Computed values

Al8SbAs7 (space group F-43m), N(Sb) center, ordered alloy by hybrid DFT (HSE06) => only stable charge 0.00 e
argutite (germanium(IV) oxide), Sn(Ge) center by DD-RSH-CAM (remark: a charge may not be stable; a further charge may be stable) => only stable charge 0.00 e